Task: estimate the DFT-r2SCAN result for the (110) surface of ordered Hf0.5Ti0.5N (P4/mmm, no. 123) (thickness t = 8.8 Å).
Answer: E_surf 1.59 J/m^2

Task: estimate the SevenNet-l3i5 (machine-learned potential) result for the (100) surface of Sc3In2GaN6 (C2/m, no. 12) (thickness t = 14.5 Å).
Answer: E_surf 1.49 J/m^2